DFT results

[r2SCAN+rVV10] Pb0.933Zn0.067Se (Fm-3m), random alloy: average Pb–Se nearest-neighbor distance = 3.08 Å, average Zn–Se nearest-neighbor distance = 2.94 Å
[r2SCAN meta-GGA] Ca2.5Sr1.5IrO6 (#167), random solid solution: average Ca–O nearest-neighbor distance = 2.50 Å, average Sr–O nearest-neighbor distance = 2.59 Å
[r2SCAN meta-GGA] Ti5Se3Te (I4/m), random alloy: average Ti–Se nearest-neighbor distance = 2.64 Å, average Ti–Te nearest-neighbor distance = 2.79 Å
[r2SCAN meta-GGA] (TaxTi1−x)2GaC (x = 0.75) (#194), random solid solution: average Ta–C nearest-neighbor distance = 2.17 Å, average Ti–C nearest-neighbor distance = 2.13 Å